| Compound | Space group | Theory | Interband part of Im ε(ω) at a photon energy of 0.5 eV | Interband part of Im ε(ω) at a photon energy of 0.75 eV | Interband part of Im ε(ω) at a photon energy of 1 eV | Interband part of Im ε(ω) at a photon energy of 1.25 eV | Interband part of Im ε(ω) at a photon energy of 1.5 eV | Interband part of Im ε(ω) at a photon energy of 2 eV |
|---|---|---|---|---|---|---|---|---|
| Sn3GaAu4Ba2 | P-4m2 | r²SCAN | 44 | 30 | 22 | 21 | 22 | 17 |